DFT results

Formula	Symmetry	Functional	Result	measured
Ba6 H2 O7	P1	DFT-r2SCAN	shear modulus 27 GPa; Young's modulus 71 GPa	-
trigonal boron trioxide	-	DFT-PBE	density 2.32 g/cm³; cohesive energy 6.74 eV/atom	density 2.56 g/cm³ (B2O3-I (hexagonal)), cohesive energy 6.4718 eV per atom (hexagonal, 0 K)
Ge1 Pb1 S3	P2$_1$/c	r2SCAN+rVV10	density 5.02 g/cm³; energy above competing phases -14 meV/atom; cohesive energy 3.82 eV/atom	density 5.05 g/cm³ (monoclinic)
FeCl2	I-42d	r2SCAN+U	density 2.60 g/cm³; energy above competing phases 74 meV/atom	FeCl2 (CdCl2 type, R-3m): density 3.16 g/cm³ (artificial material)